Simulation summary

We ran PBEsol on GaInB2N4 (space group Amm2, No. 38) (ε_[010] = +1.2%, uniaxial) and found that its lowest zone-center optical phonon frequency (negative if imaginary) is 120.5 cm^-1, its mean electronic dielectric constant ε∞ is 6.412 and its n∞ (orientational average) is 2.532.

When Nb5Mo3 (space group P4/mmm) is calculated with PBEsol, the lowest zone-center optical phonon frequency (negative if imaginary) is 57.87 cm^-1.

When CuNiIr (space group I4mm, No. 107) is calculated with PBEsol, the lowest zone-center optical phonon frequency (negative if imaginary) is 143.5 cm^-1.

We ran r2SCAN on Cu4MgP2 (space group P42/mnm, No. 136) (biaxially strained by -1.6% in the (001) plane) and found that its lowest zone-center optical phonon frequency (negative if imaginary) is 78.31 cm^-1.